Simulation summary

Task: estimate the ωB97X-D3(BJ) result for gaseous tBu-dad⁺ (doublet, cation of: 1,4-di-tert-butyl-1,4-diazabutadiene) (remark: the ion is at best metastable).
Answer: min. signed Hirshfeld charge on one CH3 unit 0.06 e, most positive CH3 group charge (Hirshfeld) 0.12 e, minimum q_Hirshfeld over C atoms not bonded to H 0.04 e, maximum Hirshfeld charge q of an individual C atom lacking a bond to H 0.07 e, lowest Hirshfeld partial charge on any N atom -0.10 e and maximum Hirshfeld partial charge among the N atoms 0.09 e

Q: What does ωB97X-D3(BJ) give for gaseous iPrOH⁺ (doublet, cation of: isopropanol)?
A: The min. signed Hirshfeld charge on one CH3 unit is 0.19 e, the most positive CH3 group charge (Hirshfeld) is 0.34 e, the total Hirshfeld charge of the CH moiety is 0.24 e, the total Hirshfeld charge of the OH moiety is 0.24 e, the minimum Hirshfeld spin population of an individual CH3 moiety is 0.06 and the highest Hirshfeld spin population on one CH3 group is 0.39.

Q: What does ωB97X-D3(BJ) give for gaseous α-terpinene (name: 1-isopropyl-4-methyl-1,3-cyclohexadiene)?
A: The min. signed Hirshfeld charge on one CH3 unit is 0.01 e, the most positive CH3 group charge (Hirshfeld) is 0.03 e, the minimum q_Hirshfeld over C atoms not bonded to H is -0.02 e, the maximum Hirshfeld charge q of an individual C atom lacking a bond to H is -0.01 e, the min. signed Hirshfeld charge on one CH unit is -0.03 e and the most positive CH group charge (Hirshfeld) is 0.01 e.

Q: What does ωB97X-D3(BJ) give for gaseous dmap⁻ (singlet, anion of: 1-dimethylamino-2-propoxyl radical)?
A: The min. signed Hirshfeld charge on one CH3 unit is -0.13 e, the most positive CH3 group charge (Hirshfeld) is -0.01 e, the total Hirshfeld charge of the CH moiety is -0.08 e, the charge on the O atom from Hirshfeld population analysis (HPA) is -0.53 e, the total Hirshfeld charge of the CH2 moiety is -0.03 e and the charge on the N atom from Hirshfeld population analysis (HPA) is -0.19 e.